Computed values

According to PBEsol, a (100)-oriented film of TaW (roughly 8 Å in thickness, outermost Ta sites occupied by Nb) has an average nearest-neighbor distance of 2.670 Å, a thickness between the outermost atoms of 6.298 Å and a nearest-neighbor distance between a substituted site and the rest of the film of 2.718 Å. According to LDA, a 2D sheet of Zr₂WTiSe₈ (C2/m, no. 12) (layer count 2) (remark: doubtful) has a DOS within ~0.2 eV of EF of 0.477 states/eV per atom. According to MACE-MPA-0 (machine-learned potential), a neutral Hf vacancy (V_Hf) (site 1 of 2) in ordered Hf₀.₇₅Zr₀.₂₅O₂ (Amm2, no. 38) (supercell size: 24 atoms, reference: pure elements) has a ΔEf of 16.28 eV. According to LDA, K₃Ba (Fm3̄m, no. 225) has a mean atomic volume of 61.7 Å^3/atom. According to PBE, the (11-20) surface of InGaN2 (R3m) (10.2 Å film) has an ionization potential of 5.28 eV. At the PBE+D3(BJ) level, neutral antisite S on the Te sublattice (S_Te) (site 4 of 5) in ordered Sb₂S₀.₅Te₂.₅ (P1, no. 1) (supercell size: 30 atoms, reference: pure elements) shows a ΔEf of -0.21 eV. At the PBE level, BiClF2 (P4/mmm) shows a calculated VBM–CBM gap of 1.67 eV. According to PBE, the (0001) surface of hcp Rh (P63/mmc) (6.6 Å film) has a surface energy γ of 2.03 J/m2. At the LDA level, a 2D sheet of ordered As₂S₁.₅Se₁.₅ (Cm, no. 8) (layer count 2) (remark: doubtful) shows an electron affinity of 4.52 eV. At the r²SCAN level, a 2D sheet of SnPtSSe₃ (remark: doubtful) shows an ionization potential of 5.89 eV. At the PBEsol level, a neutral Ti vacancy in Sr2HfTiO6 (I4/m) (40-atom cell, from the pure elements) shows a ΔEf of 16.22 eV. According to PBEsol, the (110) surface of ordered Zr₀.₅Ti₀.₅Si₂ (F222, no. 22) (6.4 Å slab) has a surface energy γ of 2.25 J/m2. According to PBE, a neutral Lu vacancy in fluorite-type LuH2 (Fm-3m) (24-atom cell) (remark: doubtful: the average over energy may be far from the value at the Fermi level itself, and can even change the other way) has a DOS within ~0.4 eV of EF of 0.187 states/eV per atom. According to r²SCAN, the (110) surface of B2 TiRu (Pm3̄m, no. 221) (8.7 Å slab) (remark: doubtful: it includes the strain energy of another functional's geometry) has a surface energy γ of 2.80 J/m2. At the r²SCAN level, germanium(IV) oxide (P4₃2₁2, no. 96) shows an ω_max(Γ) of the simulation cell of 948.0 cm-1. According to r²SCAN, the (100) surface of KMgBi (P4/nmm, no. 129) (9.7 Å slab) has an ionization potential of 3.53 eV.